amorphous InGaZnO4 of low density (5.53 g/cm³), O atom (bonded to 1 In, 1 Ga and 1 Zn; 3.53 Å from the defect) at an O vacancy (charge +2; the missing O was bonded to 2 In, 1 Ga and 1 Zn; nearest metals Zn at 2.2 Å, In at 2.5 Å, In at 2.6 Å, Ga at 3.0 Å and Ga at 3.3 Å) | HSE06 on r2SCAN geometries (remark: such values missed their lab check; a learned potential made the glass; includes a lasting rearrangement of the glass) | quadrupole coupling C_Q of ¹⁷O: 5.78 MHz
amorphous In-Ga-Zn oxide (In:Ga:Zn = 3:1:1), O atom (bonded to 3 In; 2.98 Å from the defect) at interstitial H (charge -1; as a hydroxyl; nearest metals In at 2.6 Å, In at 2.6 Å, In at 3.2 Å, Ga at 3.3 Å and Zn at 3.7 Å) | LAK on r2SCAN geometries (remark: such values missed their lab check; a learned potential made the glass; metals trap two of the electrons, and in HSE06 such forms are almost never as stable as charge +1) | quadrupole coupling C_Q of ¹⁷O: 4.72 MHz
amorphous mixed oxide of indium, gallium and zinc in the atomic proportions 1:1:4, O atom (bonded to 4 Zn; to 3 Zn without the defect; 3.12 Å from the defect) at an O vacancy holding two H (charge +2; as one H on metal and a hydroxyl; the missing O was bonded to 4 Zn; nearest metals Zn at 2.0 Å, Zn at 2.3 Å, Zn at 2.3 Å, Zn at 2.3 Å and Zn at 3.5 Å) | HSE06 on r2SCAN geometries (remark: such values missed their lab check; a learned potential made the glass) | quadrupole coupling C_Q of ¹⁷O: -4.05 MHz
a-GaZnO (Ga:Zn = 1:1), O atom (bonded to 1 Ga and 2 Zn; 3.94 Å from the defect) at interstitial H (charge +1; as a hydroxyl; nearest metals Zn at 2.4 Å, Zn at 2.4 Å, Zn at 2.5 Å, Ga at 2.6 Å and Ga at 2.7 Å) | HSE06 on r2SCAN geometries (remark: such values missed their lab check; a learned potential made the glass; includes a lasting rearrangement of the glass) | quadrupole coupling C_Q of ¹⁷O: 5.45 MHz